the transition state for diffusion of O into the Mo/Si-terminated tetragonal MoSi2(110) surface, 1.9 O atoms/nm², between its most stable site up to 2.15 Å deep and that 2.15 to 4.3 Å deep by rev-vdW-DF2 → height of O above the clean surface's top atoms -2.99 Å, distance from O to the nearest Si 1.86 Å, distance from O to the nearest Mo 2.02 Å, Bader charge of O -1.65 e
adsorbed O atom on RhAl(110) with mixed Al–Rh termination, 1.3 O atoms/nm², most stable site by rev-vdW-DF2 → height of O above the clean surface's top atoms 1.03 Å, distance from O to the nearest Al 1.81 Å, Bader charge of O -1.44 e
O_ad on the (10-10) face of Ru, the most weakly bound atom of an adsorbed layer of 4.3 O atoms/nm² (3 per cell), with the others left on the surface, most stable site by rev-vdW-DF2 → height of O above the clean surface's top atoms 1.08 Å, distance from O to the nearest Ru 1.99 Å, distance from O to the nearest other O of the layer 2.94 Å, Bader charge of O -0.79 e
subsurface interstitial O under the Cu(100) surface, the most weakly bound atom of an adsorbed layer of 5.1 O atoms/nm² (3 per cell), with the others left on the surface, most stable site up to 2.15 Å deep by rev-vdW-DF2 → height of O above the clean surface's top atoms -1.15 Å, distance from O to the nearest Cu 1.98 Å, distance from O to the nearest other O of the layer 2.90 Å, Bader charge of O -1.03 e
subsurface interstitial O under the Si/Ti-terminated C54-TiSi2(131) surface, axes a < b < c, the most weakly bound atom of an adsorbed layer of 5.4 O atoms/nm² (4 per cell), with the others left on the surface, most stable site 2.15 to 4.3 Å deep by rev-vdW-DF2 → height of O above the clean surface's top atoms -2.87 Å, distance from O to the nearest Si 1.75 Å, distance from O to the nearest Ti 1.99 Å, distance from O to the nearest other O of the layer 4.00 Å, Bader charge of O -1.65 e
interstitial O in the subsurface of ferromagnetic Ni(111), the most weakly bound atom of an adsorbed layer of 4.2 O atoms/nm² (2 per cell), with the others left on the surface, most stable site up to 2.15 Å deep by rev-vdW-DF2 → height of O above the clean surface's top atoms -0.65 Å, distance from O to the nearest Ni 1.83 Å, distance from O to the nearest other O of the layer 4.69 Å, Bader charge of O -0.97 e, change in the slab's magnetic moment -0.9 μB
interstitial O atom beneath the NiAl(100) surface with Al termination, 1.5 O atoms/nm², most stable site up to 2.15 Å deep by rev-vdW-DF2 → height of O above the clean surface's top atoms -1.77 Å, distance from O to the nearest Al 1.85 Å, distance from O to the nearest Ni 2.09 Å, Bader charge of O -1.63 e